Q: What does r2SCAN give for LaMn2BSi2 in P4/mmm (remark: doubtful)?
A: The electronic DOS in a window of about ±0.4 eV centered on the Fermi energy is 0.417 states/eV per atom and the spin polarization ratio near the Fermi energy is 7.23 %.

Q: What does r2SCAN give for a neutral hafnium vacancy (VHf) (site 1 of 2) in orthorhombic Hf2 Ir1 O8 W1 in Cmm2, orthorhombic (supercell size: 24 atoms)?
A: The electronic DOS in a window of about ±0.4 eV centered on the Fermi energy is 0.370 states/eV per atom.

Task: estimate the MS-B86bl result for cubic Mg2 N1 Sc6 in Fm-3m, cubic.
Answer: electronic DOS in a window of about ±0.4 eV centered on the Fermi energy 0.975 states/eV per atom

Task: estimate the r2SCAN result for neutral platinum on the aluminum site (PtAl) (next to 5 Al, 4 Ni and 4 Pt) in tetragonal Al5 Co2 Ni2 Pt1 in P4mm, tetragonal (supercell size: 40 atoms).
Answer: electronic DOS in a window of about ±0.4 eV centered on the Fermi energy 0.462 states/eV per atom

Q: What does HISS give for a neutral carbon interstitial defect (C_i) in monoclinic Mo1 Si8 Ta1 W2 in C2/m, monoclinic (supercell size: 36 atoms)?
A: The electronic DOS in a window of about ±0.4 eV centered on the Fermi energy is 0.149 states/eV per atom.

Task: estimate the r2SCAN result for Ta3Nb2Fe in Cmmm.
Answer: electronic DOS in a window of about ±0.4 eV centered on the Fermi energy 1.038 states/eV per atom, spin polarization ratio near the Fermi energy 7.13 % and maximum spin magnetic moment on a single atom 1.864 μ_B

Q: What does PBEsol give for monoclinic Ge1 Nb2 Si5 Ti1 in C2, monoclinic?
A: The electronic DOS in a window of about ±0.4 eV centered on the Fermi energy is 0.295 states/eV per atom, the shear modulus (VRH average) is 137.5 GPa, the E_VRH is 325.7 GPa, the maximum zone-centre vibrational frequency of the computational cell is 392.6 cm-1, the enthalpy of mixing ΔH_mix from the C222 end members TiNb2Ge6 and TiNb2Si6 is 9.163 meV/atom and the ν_H is 0.184.

Task: estimate the HSE06 result for neutral tin on the antimony site (SnSb) in orthorhombic La3 Sb2 Sn1 in Immm, orthorhombic (supercell size: 30 atoms).
Answer: electronic DOS in a window of about ±0.4 eV centered on the Fermi energy 0.517 states/eV per atom

Q: What does optB86b-vdW give for ScTaCr4 in F-43m?
A: The electronic DOS in a window of about ±0.4 eV centered on the Fermi energy is 0.698 states/eV per atom.

Task: estimate the r2SCAN result for a neutral oxygen interstitial defect (O_i) in tetragonal Ba1 Cu1 Ga3 in I4mm, tetragonal (supercell size: 25 atoms).
Answer: electronic DOS in a window of about ±0.4 eV centered on the Fermi energy 0.397 states/eV per atom

Task: estimate the r2SCAN result for a nickel-on-platinum substitution (NiPt) in hexagonal Pt1 Si1 Zr1 in P6_3mc, hexagonal (1/12 substitution).
Answer: electronic DOS in a window of about ±0.4 eV centered on the Fermi energy 0.241 states/eV per atom

Task: estimate the rSCAN result for Li substituting for Pd (4-fold site) in ScPd7Ga2 in I4/mmm (7.14% Li).
Answer: electronic DOS in a window of about ±0.4 eV centered on the Fermi energy 0.255 states/eV per atom